single oxygen vacancy near the interface between (100)-oriented orthorhombic Hf₀.₅Zr₀.₅O₂ and the amorphous Al₂O₃ beneath it, 1.0 Å into the amorphous Al2O3 from interface 2, at a site bonded to 2 Al + 1 Zr
functional: TASK
remark: one site in one model; the same calculation in HSE06 missed its lab check
transition level above valence band of orthorhombic Hf0.5Zr0.5O2 (+1/0): 3.37 eV